First-principles data

Formula, Symmetry, Functional, Remark, Formation energy [eV/atom]
MoVTiN3, "P3m1, no. 156", DFT-PBEsol, -, -1.12
RaIrPtSe6, P312, DFT-HSE06, doubtful: it includes the strain energy of another functional's geometry, -0.50
HfTi2PdNi3Sb4, Pm, MS-B86bl, -, -0.54
WZrGe, "P4/nmm, no. 129", vdW-DF2, doubtful: it includes the strain energy of another functional's geometry, -0.16
TaIr, P4/nmm, DFT-r2SCAN, -, -0.42
Fe6N, P-31m, RPA@PBEsol, doubtful: it includes the strain energy of another functional's geometry, 0.08
RhCoMnHf, "F-43m, no. 216", LAK, doubtful: it includes the strain energy of another functional's geometry, -0.57
cadmium stannate, "C2/m, no. 12", DFT-r2SCAN, -, -1.48
InSiO, R-3m, DFT-HSE06, doubtful: it includes the strain energy of another functional's geometry, -0.63
CoNbTa2Zr2, "C2/m, no. 12", SCAN, doubtful: it includes the strain energy of another functional's geometry, -0.10
HfPr2N2S2, "I4/mmm, no. 139", DFT-r2SCAN, doubtful: it includes the strain energy of another functional's geometry, -2.18
lithium scandate, "R-3m, no. 166", DFT-HSE06, -, -2.99